First-principles data

We ran optB88-vdW on rev-vdW-DF2 geometries on an ordered monolayer of the carboxylic acid C13H26O2 (R-COOH → RCOO* + ½ H2, R = dodecyl) on bare WC(0001), ending in W (molecular coverage 5.47 nm⁻², 2 per periodic cell) (remark: not checked against measurements; a carboxylate has bent over, and binds through its carbon too) and found that its reaction energy per molecule (from the uncoated surface and the gas, negative if favourable) is -3.55 eV.

We ran PW6B95-D3(BJ)//ωB97X-D3(BJ) on the gas-phase reaction Mo(N(CH3)2)4 + Si(NH2)4 → Mo(NHSi(NH2)3)(N(CH3)2)3 + HN(CH3)2 (second reactant: a molecular model of an amino group; surface modeled: silicon nitride) (remark: not checked against measurements; the new group bends back onto the metal, which a surface may not allow; a ground state's spin is unsure) and found that its reaction enthalpy at 298 K is -9.4 kJ/mol.

We ran r²SCAN on the In vacancy at the P core of the 90° Shockley partial in InP [F-43m] (Burgers vector 1/6⟨112⟩, line along ⟨110⟩, glide plane (111), core structure: glide set, with the double-period reconstruction, one defect per 16.7 Å of line) (remark: this method missed its lab check in Si; includes the potential of a charged line, which depends on the cell; a neighbour fills the vacancy at the core or in the bulk) and found that its binding energy to the dislocation (positive if they attract, Fermi level at mid-gap, charge -1 at the core and +1 in the bulk) is 1.56 eV and its binding energy to the dislocation (positive if they attract, charge -3) is 1.83 eV.

We ran GGA-PBEsol on the band of the antisymmetric Hf-O stretch of O bonded to C and Hf (mixed with the O-C stretch of CH3 bonded to O; one mode per cell) at the reacting site before the step O-H* + O-Hf(OMe)3* → (O)2Hf(OMe)2* + MeOH (earlier: Hf(OMe)4 monomer binds at O-H and loses OMe as MeOH) on a-SiO2 terminated by OH at an areal density of 4.1 nm⁻² (1.5 nm² surface cell) (remark: not checked against measurements; one small patch, and a learned potential made the glass; less sure, as it couples to atoms that were held) and found that its infrared intensity (per cell, field normal to the surface) is 19 km/mol.

We ran B2GP-PLYP-D3(BJ)//ωB97X-D3(BJ) on gaseous Pt(OH)(Me-amd) (name: (N,N'-dimethylacetamidinato)(hydroxo)platinum) (remark: not checked against measurements) and found that its vertical ionization energy is 7.92 eV, its adiabatic ionization energy is 7.58 eV, its vertical electron affinity is 0.07 eV, its adiabatic electron affinity (the anion is rearranged) is 1.68 eV and its anion vertical detachment energy (the anion is rearranged) is 2.94 eV.

When a S atom occupying an O lattice site adjacent to a Mg atom occupying a Hf lattice site in baddeleyite-type hafnia (charge -1, spin 1/2, on the O site with 3 Hf at a mean 2.08 Å, about C1 symmetry, nucleus: Hf with 6 O at 2.04 to 2.23 Å and 1 S at 2.75 Å, 2.75 Å from the atom with the most spin) is calculated with DD-PBE0 on HSE06 geometries (remark: this charge is never the stable one; the isotropic part lacks core polarization), the isotropic ¹⁷⁷Hf hyperfine coupling a is 29.5 MHz and the axial ¹⁷⁷Hf hyperfine coupling b (A∥ = a + 2b) is 5.83 MHz.

When an ordered monolayer of the thiol C12H10S (R-SH → RS* + ½ H2, R = biphenyl-4-yl) on bare Ir(111) surface (molecular coverage 5.24 nm⁻², 2 per periodic cell) is calculated with r2SCAN+rVV10 on rev-vdW-DF2 geometries (remark: not checked against measurements; a thicker slab probably binds a little more strongly), the reaction energy per molecule (from the uncoated surface and the gas, negative if favourable) is -2.18 eV.

When a Si atom (bonded to 4 O at 1.66 to 1.79 Å and 1 N at 1.71 Å; bonded to the added O; 0.2 Å into the amorphous SiO2 from the interface) at interstitial O (charge -2; 0.8 Å into the amorphous SiO2 from the interface) in a stack of SiO2/Si3N4 interface is calculated with PBEsol ΔSCF on HSE06 geometries (remark: atoms' shifts narrowly missed their lab check; one small model of the interface; atoms move off their sites; the frozen core made Si's shifts 12% too large in test molecules), the core-level Si 2p binding-energy shift (relative to the same atom without the defect) is -1.95 eV, the initial-state part of the Si 2p shift (relative to the same atom without the defect) is -1.77 eV and the final-state (screening) part of the Si 2p shift (relative to the same atom without the defect) is -0.18 eV.

When the reaction of the HF2⁻ anion with Si(GeH3)(SiH3)(OH)–GeH3 (model compound for SiGe) that cleaves the Si–Ge linkage in water (associative pathway, 3 additional explicit waters, etchant concentration 1 mol/L) is calculated with ωB97M-V/SMD//B3LYP-D4 (remark: this method missed its lab check; no saddle was found, so a constrained structure stands in for it), the Gibbs energy of the second transition state relative to the separated reactants (Si-Ge breaks, 25 °C) is 53.1 kJ/mol.

We ran r2SCAN+rVV10 on a shorted capacitor of wurtzite Al0.86Sc0.14N (0001) between Ta-ended TaN(111) electrodes (8 cation planes thick, ordered alloy with zigzag chains of the rarer cation, rock-salt TaN strained to fit the film, abrupt single-domain model) (remark: the same calculation in HSE06 missed its lab check; an electrode reconstructed) and found that its electron barrier (interface that the polarization points away from) is 1.78 eV, its electron barrier (interface that the polarization points toward) is 1.96 eV, its hole barrier (interface that the polarization points away from) is 2.10 eV and its hole barrier (interface that the polarization points toward) is 1.92 eV.

We ran r²SCAN on a C atom occupying a La lattice site in hexagonal lanthana (M_tot = 1 μ_B at q = 0, M_tot = 0 μ_B at q = -1, metastable state at q = 0) (remark: it has rearranged away from the named sites; one charge is never the lowest (negative U); this method missed its lab check) and found that its transition level above valence band (0/-1) is 1.96 eV and its transition level below conduction band (0/-1) is 2.27 eV.

We ran HSE on a Mg atom occupying a Ga lattice site adjacent to a Be atom occupying a Ga lattice site in α-gallium(III) nitride (spin-polarized, total moment 1 μB at charge state +1 and 0 μB at charge state 0) (remark: one charge is never the lowest (negative U); the spin is unsure; such barriers missed their lab check, and real ones can be far lower) and found that its classical capture barrier from the configuration-coordinate curves (electron capture at charge +1) is 0.75 eV and its classical capture barrier from the configuration-coordinate curves (hole capture at charge 0) is 0.09 eV.